Simulation summary

r2SCAN ΔSCF on r2SCAN+rVV10 geometries gives a surface Al atom (bonded to 3 O, and to C of the adsorbate; 0.3 Å above the adsorbate-free surface's top heavy atom) beside intact adsorbed benzene on bare α-Al2O3(0001) (coverage 0.73 per nm²) a core-level Al 2p3/2 binding-energy shift (relative to the substrate's own line) of -0.14 eV, an initial-state part of the Al 2p3/2 shift (relative to the substrate's own line) of -0.32 eV and a final-state (screening) part of the Al 2p3/2 shift (relative to the substrate's own line) of 0.18 eV.